DFT results

At the PBEsol level, GaCdAsSe in R3m shows a lowest zone-centre optic mode frequency (negative when imaginary) of 43.13 cm-1.
At the rev-vdW-DF2 level, NiGe2F6 in C2/m shows an average distance from the Ni site to its 4 nearest neighbors of 2.012 Å.
At the SevenNet-0+D3(BJ) (machine-learned potential) level, GaAl6ScN8 in P3m1 shows a B0 of 198 GPa.
According to HSE06, Li3AsO4 in P-43n has a lattice parameter a of 5.473 Å, a calculated density of 3.236 g cm⁻³, a mean nearest-neighbor separation of 1.828 Å, a minimum distance from As to its nearest neighbors of 1.696 Å and a maximum distance from As to its first-shell neighbors of 1.696 Å. Experimentally, Li3AsO4 (orthorhombic, Pnma) has a density of 3.07 g/cm³.
According to r2SCAN, In3Hg2Li3Se8 in P-4 has an enthalpy of formation of -0.8 eV atom⁻¹.
According to r2SCAN, hexagonal diamond Si in P63/mmc (sheared by +1.5% between the [0001] and [1-100] axes) has a calculated Eg (direct) of 1.351 eV. As measured, unstrained Si (diamond, Fd-3m) has a smallest direct gap of 3.4 eV (approximate).
According to HSE06, Ga2MgSiAs4 in C2 has an energy per atom referenced to the I-42m atomic arrangement of 23.19 meV per atom.
At the r2SCAN level, MoK2OCl5 in I4mm (-3% strain along the [100] axis, no transverse cell relaxation) shows a directional harmonic mean hole mass ⟨1/mh*⟩⁻¹ of 2.022 mₑ, a maximum site-projected spin moment of 0.876 Bohr magnetons, a strain energy per atom of 2.709 meV per atom and a uniaxial normal stress (compression negative) of -1.020 GPa.
According to r2SCAN+D3(BJ)-ATM, C7H5P in Pc has an electron effective mass m* of 2.19 mₑ.
According to PBEsol, SnGePb4 in Cm has an enthalpy of formation of 0.2 eV atom⁻¹.
According to PBEsol+D3(BJ), C18H10F2N2O4 in P-1 (2 GPa) has a density of states within about 0.4 eV of the Fermi energy of 0.080 states/eV per atom.
According to rev-vdW-DF2, Ge3Sc2Se3Te3 in R3m (1 GPa) has a cell volume per atom of 25 Å³ per atom.
According to r2SCAN, Al2CdZnCu4Te8 in Amm2 (ε_biax = -0.5% in the (001) plane) has a density of states within about 0.4 eV of the Fermi energy of 0.455 states/eV per atom, a strain energy per atom of 0.124 meV per atom and a mean biaxial stress (tension positive) of -0.295 GPa.
According to MACE-MPA-0 (machine-learned potential), PbGe2Si3N8 in Pm has a cell volume per atom of 12 Å³ per atom.
At the rSCAN level, PbAs2O6 in P-31m shows an electron effective mass m* of 0.37 mₑ.
According to r2SCAN, In2Ta3Hf3 in I4mm has a calculated density of 13.41 g cm⁻³, a mean nearest-neighbor separation of 2.923 Å, a lattice parameter a of 4.936 Å, a c-axis length of 13.29 Å and an average distance from the Hf site to its 9 nearest neighbors of 2.999 Å.
At the PBEsol level, Cu2ZnCdGa2S6 in P1 shows a calculated bandgap energy of 0.5 eV.
At the PET-OMat-S (machine-learned potential) level, AuRb2Cs2Br2Cl in P2/m shows an enthalpy of formation of -1.5 eV atom⁻¹.
According to evGW0@r2SCAN, Hg2Ag3CuSi2S8 in P1 (1.5 GPa) has a calculated bandgap energy of 1.4 eV.
At the rev-vdW-DF2 level, Te2O2SeS in Pm (ε_biax = +1% in the (001) plane) (remark: doubtful: it relaxed to a cell whose proportions differ from the given one's by over 8%) shows an electron effective mass m* of 0.24 mₑ.
At the PBEsol level, Mn3Fe7Ni2Pd2 in P4mm (remark: doubtful: the cells may be in different spin or electronic states, so their differences needn't come from the stated change) shows a calculated density of 9.303 g cm⁻³, a mean nearest-neighbor separation of 2.467 Å, a lattice parameter a of 2.524 Å and a c-axis length of 24.82 Å.
At the PBEsol level, wolframite TaInO4 (ε_biax = +1% in the (010) plane) shows a calculated bandgap energy of 3.5 eV.
At the HSE06 level, Co4Fe3 in R3 shows a calculated bandgap energy of 0.0 eV.
According to r2SCAN, Cd3BiCl3 in Pm (remark: doubtful: the cells may differ in a second way, such as a distortion that only some of them made, so their differences needn't come from the stated change) has a cell volume per atom of 33 Å³ per atom.
At the PET-OMat-S (machine-learned potential) level, Li3AuZn in C2/c shows an arithmetic mean of the Voigt and Reuss shear moduli of 16.52 GPa, a Hill-averaged Young's modulus of 43.48 GPa, a Poisson's ratio νH in the Hill approximation of 0.316, a polycrystalline P-wave velocity of 3.162 km s⁻¹, a polycrystalline transverse sound velocity of 1.640 km s⁻¹ and a θD from elastic constants of 220.1 K.
At the r2SCAN+D3(BJ) level, C2H5F6N2Bi in P21/c (constrained to the C2H5F6N2Sb lattice) shows an electron effective mass m* of 1.90 mₑ.
According to GAM, CdHg2S2Se in R3m (-1.5% biaxial strain in the (0001) plane) has a strain energy per atom of 3.719 meV per atom and a mean biaxial stress (tension positive) of -1.185 GPa.
At the rVV10 level, V2O5 in P-1 shows an arithmetic mean of the Voigt and Reuss shear moduli of 28.07 GPa, a Hill-averaged Young's modulus of 73.80 GPa, a Poisson's ratio νH in the Hill approximation of 0.315, a polycrystalline P-wave velocity of 5.630 km s⁻¹, a polycrystalline transverse sound velocity of 2.928 km s⁻¹ and a θD from elastic constants of 413.0 K.
At the TM level, Pt2Mn in Pnma shows a net spin moment of 0.0 μB/atom.
According to PBEsol, PuSi2 in P6/mmm (remark: not the ground state; without LO-TO splitting) has a highest phonon wavenumber at q = 0 (without LO–TO splitting) of 448 cm-1.
At the r2SCAN level, Al3Ga3ScN7 in Cm (uniaxial strain ε = -4.5% along [010]) shows an electron effective mass m* of 0.31 mₑ.
According to LDA, V2PtTe6 in C2/m has a cell volume per atom of 23 Å³ per atom.